First-principles data

[r2SCAN+D4] RhPS4 (space group C2/m, no. 12): E_f = -0.5 eV/atom